{"compound": "gallium zinc oxide (amorphous, 2 Ga per 1 Zn)", "system": "O atom (bonded to 3 Ga and 1 Zn; to 2 Ga and 1 Zn without the defect; 3.80 Å from the defect) at an O vacancy holding two H (charge 0; as two H on metals; the missing O was bonded to 2 Ga and 1 Zn; nearest metals Ga at 2.0 Å, Zn at 2.0 Å, Ga at 2.3 Å, Ga at 3.2 Å and Ga at 3.2 Å)", "method": "HSE06 on r2SCAN geometries", "remark": "such values missed their lab check; a learned potential made the glass", "quadrupole coupling C_Q of ¹⁷O [MHz]": 2.14}
{"compound": "diamond(100)-2×1, clean, symmetric-dimer model", "system": "B atom (in BCl2; bonded to 2 Cl, and to C of the surface) of reacted BCl3 (split into BCl2 (on C) and Cl (on C)), adsorbed at an areal density of 0.99/nm²", "method": "r2SCAN ΔSCF on r2SCAN+rVV10 geometries", "remark": "not checked against measurements; other products may be lower", "initial-state part of the B 1s shift (relative to B bonded to 3 Cl in gaseous BCl3) [eV]": -0.57}
{"compound": "AlN", "system": "calcium–lithium complex (Ca_Al–Li_Al), charge -2, spin 1/2, about Cs symmetry, nucleus: Ca with 5 N at 2.16 to 2.78 Å, part of the defect, 2.16 Å from the atom with the most spin", "method": "PBEsol on HSE06 geometries", "remark": "the isotropic part lacks core polarization", "isotropic ⁴³Ca hyperfine coupling a [MHz]": -5.45, "axial ⁴³Ca hyperfine coupling b (A∥ = a + 2b) [MHz]": -7.09}
{"compound": "4H-SiC", "space_group": "P63mc", "system": "phosphorus–carbon complex (P_C–C_i), at a hexagonal (h) C lattice site, total spin moment 1 μB in the 0 charge state and 0 μB in the -1 charge state", "method": "HSE06 hybrid DFT", "remark": "such energies were too low in their lab check", "vertical emission energy if radiative (electron capture at charge 0) [eV]": 0.46, "vertical photoionization energy (electron release from charge -1) [eV]": 1.25, "vertical emission energy if radiative (hole capture at charge -1) [eV]": 1.89, "vertical photoionization energy (hole release from charge 0) [eV]": 2.68}
{"compound": "ZrSiO4", "space_group": "I41/amd", "system": "Y on Zr's site next to interstitial H, charge 0", "method": "r2SCAN meta-GGA", "remark": "such values missed their lab check", "initial-state O 1s binding-energy shift from the perfect crystal (one atom 3.0 Å from the defect's centre, the 3rd highest in value of 3 sorts there) [eV]": -0.41, "initial-state O 1s binding-energy shift from the perfect crystal (one atom 3.0 Å from the defect's centre, the 2nd highest in value of 3 sorts there) [eV]": 0.10, "initial-state O 1s binding-energy shift from the perfect crystal (one atom 3.0 Å from the defect's centre, the highest in value of 3 sorts there) [eV]": 0.30, "initial-state O 1s binding-energy shift from the perfect crystal (one atom 3.2 Å from the defect's centre, the lower in value of 2 sorts there) [eV]": -0.32, "initial-state O 1s binding-energy shift from the perfect crystal (one atom 3.2 Å from the defect's centre, the higher in value of 2 sorts there) [eV]": 0.16, "initial-state O 1s binding-energy shift from the perfect crystal (one atom 3.3 Å from the defect's centre) [eV]": -0.46}
{"compound": "formation of Sn(SiHClCH3)(CH3)3 from Sn(CH3)4 and SiHCl via gas-phase insertion", "method": "transition-state theory with Eckart tunneling on PW6B95-D3(BJ)//ωB97X-D3(BJ)", "remark": "the same calculation in ωB97M-V missed its lab check on rates; may be far slower at low pressure", "log10 of the rate constant in cm³ molecule⁻¹ s⁻¹ (100 °C, high-pressure limit)": -15.6, "log10 of the rate constant in cm³ molecule⁻¹ s⁻¹ (200 °C, high-pressure limit)": -15.3, "log10 of the rate constant in cm³ molecule⁻¹ s⁻¹ (300 °C, high-pressure limit)": -15.1, "log10 of the rate constant in cm³ molecule⁻¹ s⁻¹ (400 °C, high-pressure limit)": -14.9}
{"compound": "sinoite (Si2N2O)", "system": "aluminum–aluminum complex (Al_Si–Al_Si), charge -1, spin 1/2, about C1 symmetry, nucleus: Si with 1 O at 1.63 Å and 3 N at 1.71 to 1.73 Å, 4.33 Å from the atom with the most spin", "method": "r2SCAN on HSE06 geometries", "net spin on the atom (in its Voronoi cell) [electrons]": 0.002}
{"compound": "ruthenium (0001) bearing a complete H adlayer in the fcc positions", "system": "C atom (bonded to 3 F, and to Ru of the surface) of intact adsorbed CF3, adsorbed at an areal density of 0.99/nm²", "method": "r2SCAN+rVV10", "remark": "at best metastable, as a reacted form is lower", "bond length C-F [Å]": 1.35, "bond length C-Ru (to the surface) [Å]": 2.14, "height above the adsorbate-free surface's top heavy atom [Å]": 2.4}
{"compound": "monoclinic Ga2O3", "system": "sulfur–sulfur complex (S_O–S_O), charge +1, spin 1/2, on the O site with 3 Ga at a mean 1.91 Å and the O site with 3 Ga at a mean 1.91 Å, about Ci symmetry, nucleus: O with 4 Ga at 1.87 to 2.12 Å, 2.88 Å from the atom with the most spin, mean of 2 alike", "method": "r2SCAN on HSE06 geometries", "remark": "this charge is never the stable one", "quadrupole coupling eQVzz/h of ¹⁷O [MHz]": -1.81, "net spin on the atom (in its Voronoi cell) [electrons]": 0.016}
{"compound": "α-quartz GeO2", "space_group": "P3121", "system": "aluminum–nitrogen complex (Al_Ge–N_O), charge +1, spin 1/2, about C1 symmetry, nucleus: O with 1 N at 1.33 Å and 1 Ge at 1.88 Å, part of the defect, 1.33 Å from the atom with the most spin", "method": "HSE06 hybrid DFT", "net p spin on the atom (in its PAW sphere) [electrons]": 0.232}
{"compound": "TiN", "space_group": "Fm-3m", "system": "decohesion at a (100) layer of sulfur atoms substituting for nitrogen, areal density of S 2.79 per nm² (1 every 4 planar primitive cells), neutral cell, cleaved between layers 2.12 Å apart with Ti and N outermost on each face, S on the surface after separation and relaxation", "method": "r2SCAN meta-GGA", "work function (of the face with S) [eV]": 3.89}
{"compound": "Ta4N5", "space_group": "I4/m", "system": "platinum in an interstitial position (Pt_i)", "method": "r2SCAN meta-GGA", "remark": "not checked against measurements", "solution energy (against bulk Pt) [eV]": 4.63}
{"compound": "a 2-atom Mg cluster on Ti(0001)", "system": "lowest flat-lying form", "method": "DFT (PBEsol)", "remark": "the program warned about an electronic state; the slab's magnetism may be an artefact", "shortest Mg-Mg distance within the cluster [Å]": 3.58, "shortest distance to a surface Ti atom [Å]": 2.65, "net Hirshfeld spin moment on the cluster [μB]": 0.0, "adhesion energy against the free cluster frozen in this shape (positive if bound) [eV]": 4.12}
{"compound": "β-Si3N4(10-10) with 4.5 NH2/nm² and 4.5 NH/nm²", "system": "band of the Si-N stretch of NH bonded to Hf and Si (mixed with the Si-N stretch of NH2 bonded to Si; one mode per cell) at the reacting site after the step N-H* + HfCl4 → N-HfCl3* + HCl, 1.3 nm² surface cell", "method": "r2SCAN+rVV10", "remark": "not checked against measurements; the product may have lower forms", "infrared intensity (per cell, field normal to the surface) [km/mol]": 140}
{"compound": "baddeleyite-type HfO2", "system": "sulfur–tin complex (S_O–Sn_Hf), charge -2, on the O site with 3 Hf at 2.04 to 2.14 Å, atom: Hf with 6 O at 2.08 to 2.29 Å and 1 S at 2.38 Å, 2.4 Å from the defect", "method": "r2SCAN ΔSCF", "remark": "such values missed their lab check, which had only other elements; the frozen core may make Hf's shifts 10 to 20% too large", "core-level Hf 4f binding-energy shift (relative to the perfect crystal) [eV]": -0.80, "initial-state part of the Hf 4f shift (relative to the perfect crystal) [eV]": -0.51, "final-state (screening) part of the Hf 4f shift (relative to the perfect crystal) [eV]": -0.29}
{"compound": "Ru2Al3", "space_group": "I4/mmm", "system": "dissolved Sb, rich limits set by the pure elements or spontaneous vacancies, ignoring other compounds", "method": "PBEsol on r2SCAN geometries", "remark": "the same calculation in r2SCAN missed its lab check; this route is in doubt", "equilibrium activation energy of diffusion by Ru vacancies, from its most stable site (Ru-rich) [eV]": 8.44, "equilibrium activation energy of diffusion by Al vacancies, from its most stable site (Ru-rich) [eV]": 2.98, "equilibrium activation energy of diffusion by Ru vacancies, from its most stable site (Al-rich) [eV]": 3.97, "equilibrium activation energy of diffusion by Al vacancies, from its most stable site (Al-rich) [eV]": 4.10}
{"compound": "a single W adatom on Al(111) with Ta in a quarter of its top layer", "method": "transition-state theory on PBEsol with r2SCAN+rVV10's prefactor", "remark": "not checked against measurements; the adatom is metastable, as it's lower once it enters or rearranges the surface; the added element's arrangement is assumed", "rate per path of hopping in the easiest direction (25 °C) [s⁻¹]": 0.00045, "rate per path of hopping in the easiest direction (100 °C) [s⁻¹]": 0.67, "rate per path of hopping in the easiest direction (250 °C) [s⁻¹]": 2800, "rate per path of hopping in the easiest direction (400 °C) [s⁻¹]": 290000}
{"compound": "bare α-Al2O3(1-102)", "system": "ordered monolayer of the sulfonic acid C4H10O3S (R-SO3H → RSO3* + H*, R = butyl, H* on a surface anion), 2.74 molecules per nm², 2 per cell", "method": "optB88-vdW on rev-vdW-DF2 geometries", "remark": "not checked against measurements", "reaction energy per molecule (from the uncoated surface and the gas, negative if favourable) [eV]": -3.89}
{"compound": "AlHCl adsorbed on Al/Cu-terminated η2-CuAl(001) (axes b < c < a)", "method": "rev-vdW-DF2", "net Bader charge on the adsorbate [e]": -0.16, "work function change on adsorption (one adsorbate per 1.23 nm²) [eV]": 0.75, "highest harmonic wavenumber of the adsorbate [cm-1]": 1475}
{"compound": "interstitial F atom near the interface of a Si4O5N2 layer on Si(001)", "system": "interface 2, depth 0.6 Å (a-Si4O5N2), coordinated by 1 Si at charge +1 and by 1 Si at charge -1, E_F = Si VBM, F2 reference molecules", "method": "HSE06 hybrid DFT", "remark": "one site in one model; includes a wider rearrangement of the stack; the defect moves or rebonds away from this site; not checked against measurements", "formation energy (charge -1) [eV]": -2.23}
{"compound": "polar orthorhombic (Pca21) Hf0.25Zr0.75O2 with Sr on 6.25% of the cation sites and compensating vacancies on 3.12% of the O sites", "system": "stress-free, one quasi-random Zr23Hf7Sr2O62 cell, uniform polarization reversal with oxygen crossing the cation planes, through Pbcm", "method": "HSE06 on r2SCAN+rVV10 geometries", "remark": "not checked against measurements", "switching barrier [meV per formula unit]": 147.3}
{"compound": "Si2H6(ads) → SiH3SiH2(ads) + H(ads) on acac-precovered (2.6 nm⁻²) Co/Si-terminated CoSi(100)", "system": "1.56 nm² cell, acac: acetylacetonate", "method": "r2SCAN+rVV10//rev-vdW-DF2", "remark": "the same calculation in rev-vdW-DF2 missed its lab check on clean surfaces' barriers; the slab's lower magnetic state isn't used; the clean surface's cell may differ in width", "energy of the transition state less that on the clean surface, both relative to the gas [eV]": 1.83}
{"compound": "zinc interfacial diffusion at the coincidence-lattice interface of Cu(111) against O-terminated SiO2 α-quartz (0001)", "system": "lattices matched 4:1 by surface cells, in-plane rotation 0°, SiO2 lattice strained to fit by 2.8% and 2.8%", "method": "r2SCAN meta-GGA", "remark": "this method missed its lab check; an idealized interface", "segregation energy from its most stable site in bulk Cu (negative if bound) [eV]": -0.42}
{"compound": "amorphous phase of In-Ga-Zn-O with 5:1:6 cation stoichiometry", "system": "In atom (with a share of the trapped electrons; neighbours O at 2.11, 2.14, 2.23 and 2.51 Å; nearest metal Zn at 2.83 Å; 1.56 Å from the defect) at an O vacancy with one H 3.3 Å away (charge -1; as H on metal; the missing O was bonded to 2 In and 2 Zn; the metals nearest to the vacant site are In at 1.6 Å, Zn at 1.8 Å, Zn at 2.0 Å, Zn at 2.3 Å and Zn at 3.6 Å)", "method": "r2SCAN meta-GGA", "remark": "not checked against measurements; a learned potential made the glass; it may ionize in a larger cell; metals trap two of the electrons, and in HSE06 such forms are almost never as stable as charge +1; without the cell's charged background, about 0.2 eV higher per unit of positive charge; with the core hole its sign may differ", "initial-state In 1s binding-energy shift (relative to its element's mean in the defect-free film) [eV]": 0.27, "initial-state In 1s binding-energy shift (relative to the same atom without the defect) [eV]": 0.11}
{"compound": "gaseous PHF", "system": "name: fluorohydridophosphorus", "method": "binary-encounter-Bethe (BEB) theory on G0W0 levels//ωB97X-D3(BJ)", "remark": "not checked against measurements", "total electron-impact ionization cross section at 10 eV [Å²]": 0.0381, "total electron-impact ionization cross section at 12 eV [Å²]": 0.240, "total electron-impact ionization cross section at 15 eV [Å²]": 0.760, "total electron-impact ionization cross section at 20 eV [Å²]": 1.69, "total electron-impact ionization cross section at 30 eV [Å²]": 3.22, "total electron-impact ionization cross section at 50 eV [Å²]": 4.50}
{"compound": "monoclinic ZrO2", "space_group": "P21/c", "system": "Al on Zr's site next to Hf on Zr's site, charge 0, spin 1/2, about C1 symmetry, nucleus: Hf with 7 O at 2.04 to 2.27 Å, part of the defect, 5.68 Å from the atom with the most spin", "method": "r2SCAN on HSE06 geometries", "remark": "a lower, rearranged state exists; the isotropic part lacks core polarization", "isotropic ¹⁷⁷Hf hyperfine coupling a [MHz]": -0.14, "axial ¹⁷⁷Hf hyperfine coupling b (A∥ = a + 2b) [MHz]": 0.02}
{"compound": "Ge-doped 2H-WSe2 (P63/mmc) with 2.08% of Se sites substituted (6.7×10²⁰ cm⁻³)", "system": "bulk layered host at its undoped r2SCAN+rVV10 lattice constants, regularly spaced neutral dopants, without spin-orbit effects", "method": "LAK on r2SCAN+rVV10 geometries", "remark": "not checked against measurements; the valence band edge is ill-defined", "calculated mean energy of the Ge p level in the gap (above the valence band edge) [eV]": 0.43, "calculated bottom of the Ge p level in the gap (above the valence band edge) [eV]": 0.37, "calculated top of the Ge p level in the gap (above the valence band edge) [eV]": 0.55, "filling of the Ge p level in the gap [%]": 0.0, "share on Ge of the Ge p level in the gap [%]": 31}
{"compound": "low quartz SiO2(10-10) with 7.6 vicinal hydroxyls per nm²", "system": "B atom (bonded to 3 Cl, and to O of the surface) of intact adsorbed BCl3, adsorbed at an areal density of 0.76/nm²", "method": "HSE06 ΔSCF on r2SCAN+rVV10 geometries", "remark": "not checked against measurements", "core-level B 1s binding-energy shift (relative to B bonded to 3 Cl in gaseous BCl3) [eV]": -1.06}
{"compound": "OsSi", "space_group": "Pm-3m", "system": "freestanding NW (wire axis ∥ [110], D = 0.79 nm), 16 atoms/cell, cell formula Os8Si8", "method": "r2SCAN meta-GGA", "share of the bulk's bonds lost in the ideal cut (bonds of up to 3.05 Å) [%]": 34, "share of undercoordinated atoms in the ideal cut [%]": 88}
{"compound": "(110) surface of α-PdCl2", "system": "reaction PdI2* → Pd vacancy + PdI2(g) at a top Pd atom (originally bonded to 4 Cl), 1.55 nm² supercell", "method": "RPBE//r2SCAN+rVV10", "remark": "not checked against measurements; another spin state is close in energy", "desorption energy of the etch product [eV]": 2.33}
{"compound": "NbOI2-structured monolayer TiOCl2", "system": "nonpolar reference, at the polar phase's lattice", "method": "HSE06 on r2SCAN+rVV10 geometries", "remark": "not checked against measurements", "energy relative to the polar form [meV per 8-atom cell]": 348.91}
{"compound": "substitutional N on an O site near the amorphous Al2O3/amorphous InGaZn4O7 interface", "system": "2.3 Å into the amorphous Al2O3 from interface 1, at a site bonded to 4 Al, Fermi level at the VBM of amorphous InGaZn4O7, against N2 molecules and O2 molecules", "method": "HSE06 hybrid DFT", "remark": "one site in one model; includes a wider rearrangement of the stack; not converged with the cell's size; its depth differs with its charge; not checked against measurements", "formation energy (charge +2) [eV]": 2.23}